DFT results

HfPd [Cmcm], (001) surface
functional: r2SCAN meta-GGA
γ_surf: 1.96 J/m²

nickel(II) nitrate (01-2) [P-1, No. 2]
functional: GGA-PBEsol
γ_surf: 0.09 J/m²